Simulation summary

crystal & space group & functional & remark & result \\
\hline
orthorhombic Y4Mg2C & No. 65 & DFT (r2SCAN) & metallic, and in good metals electrons carry most of the heat & B/G 1.35; longitudinal elastic wave velocity (v_l) 5.40 km/s; transverse elastic wave velocity v_t 3.30 km/s; v_m 3.64 km/s; Debye temperature 367 K; glass limit of κ_lat 0.76 W m-1 K-1 \\
hexagonal Y3CuAl5 & No. 189 & DFT (r2SCAN) & - & bulk modulus K 83 GPa \\
K2HgBrCl3 & R-3m & r²SCAN+rVV10 & - & conduction-band effective mass parallel to the ab plane 0.51 mₑ; electron effective mass along the c axis 0.46 mₑ \\
K3TaO4 & Fmm2 & DFT (r2SCAN) & - & conduction-band density-of-states effective mass 0.60 mₑ; electron effective density of states (Nc) at 300 K 1.2e+19 cm^-3; energy separation between the two lowest conduction bands 1.82 eV; hole eff. mass 8.3 mₑ; hole DOS mass m_dh 9.1 mₑ; effective density of states in the valence band at 300 K 6.9e+20 cm^-3 \\
monoclinic CaPtInGa & No. 12 & DFT (r2SCAN) & - & L* 77; CIELAB a* 3; b* coordinate in CIELAB colour space 0.00; chroma in the CIE L*a*b* colour space 3 \\
orthorhombic BiCrNbO6 & No. 35 & r²SCAN+U & - & Θ_CW -40 K \\
Nb3RhIr2 & P4/mmm & DFT (r2SCAN) & - & bulk modulus K 262 GPa \\
BaPt2GeBi & P21/m & DFT (r2SCAN) & - & plasma frequency 3.47 eV; RMS Fermi velocity 5.70 ×10⁵ m/s; ρ_0λ product 25.3 ×10⁻¹⁶ Ω m²; smallest intraband plasma frequency 2.48 eV; ω_p,max 4.01 eV; ρλ along the most favorable axis 19.4 ×10⁻¹⁶ Ω m² \\
tetragonal LaRhPdIn2 & No. 129 & DFT (r2SCAN) & - & ε_2 at 0.5 eV excluding the intraband (Drude) term 87; ε_2 at 0.75 eV excluding the intraband (Drude) term 47; ε_2 at 1 eV excluding the intraband (Drude) term 40; ε_2 at 1.25 eV excluding the intraband (Drude) term 23; ε_2 at 1.5 eV excluding the intraband (Drude) term 18; ε_2 at 2 eV excluding the intraband (Drude) term 14 \\
triclinic AuSe2Br6 & No. 2 & r²SCAN+rVV10 & - & shortest Se–Br distance 2.33 Å; shortest Au–Br distance 2.54 Å \\
monoclinic Tl2OsO2F4 & No. 12 & DFT (r2SCAN) & - & shortest Os–O distance 1.74 Å; shortest Os–F distance 1.98 Å; shortest Tl–F distance 2.93 Å \\
monoclinic Ag3US4 & No. 13 & DFT (r2SCAN) & - & occupation n_4d per Ag atom 9.8; barycentre of the filled part of the Ag 4d band referenced to the valence band edge E_v -3.76 eV; occupation n_6d per U atom 2.6; occupation n_5f per U atom 2.9; barycentre of the filled part of the U 5f band referenced to the valence band edge E_v -1.55 eV; occupation n_3p per S atom 4.6 \\